First-principles data

diffusion of the pair of substitutional Zr and a vacancy on Si sites along the (114)[1-10] symmetric tilt grain boundary in C11b WSi2
functional: r²SCAN
remark: not checked against measurements; may be too low, as the bulk's cell is small
migration barrier in the easiest direction minus the bulk's, plus the segregation energy: -2.52 eV